Simulation summary

a single Al adatom on Al(111) with Cr in a quarter of its top layer by PBEsol (remark: the added element's arrangement is assumed) => nearest-neighbor Cr distance at the lowest-energy site 2.42 angstrom, height above the topmost atom of the clean surface at the most stable adsorption site 1.89 angstrom, q_Bader at the most stable adsorption site 0.23 e, absolute Hirshfeld spin moment of the adatom at its most stable site 0.16 μB